Calculated properties

Within HISS, the W-for-In substitution with H introduced near the bixbyite In2O3(001)/amorphous Al2O3 heterointerface (in bixbyite In2O3, 6.6 Å from interface 1) (remark: one site in one model; shallow levels aren't counted; the passivant doesn't stay bonded at the defect) is found to have an energetically favoured defect charge with the Fermi level at the VB edge of bixbyite-type In2O3 of 4 e and a net charge of the most stable defect state when E_F coincides with E_C of bixbyite In2O3 of 3 e.